First-principles data

r2SCAN meta-GGA run on MnSn2S4 (space group Cmmm) finished: resistivity times mean free path along worst axis = 37.2 ×10⁻¹⁶ Ω m²
r2SCAN+U run on EuCo2(AsO4)2 (space group R-3) finished: resistivity times mean free path along worst axis = 963 ×10⁻¹⁶ Ω m², spin polarisation of current = -60 %
r2SCAN meta-GGA run on AgZn₃ (space group #25) finished: resistivity times mean free path along worst axis = 9.68 ×10⁻¹⁶ Ω m²
r2SCAN meta-GGA run on Sc6CuAl3 (space group P21/m) finished: resistivity times mean free path along worst axis = 50.4 ×10⁻¹⁶ Ω m², spin polarisation of current = 3 %
r2SCAN meta-GGA run on ScNb₃In₂C₂ (space group #156) finished: resistivity times mean free path along worst axis = 158 ×10⁻¹⁶ Ω m²
r2SCAN meta-GGA run on Ba8RhCuAu2 (space group P2/m) finished: resistivity times mean free path along worst axis = 46.3 ×10⁻¹⁶ Ω m²
r2SCAN meta-GGA run on LaRuGe₂Si (space group #107) finished: resistivity times mean free path along worst axis = 21.9 ×10⁻¹⁶ Ω m²
r2SCAN meta-GGA run on Pd₂Pt₂Au₃ (space group #12) finished: resistivity times mean free path along worst axis = 11.8 ×10⁻¹⁶ Ω m²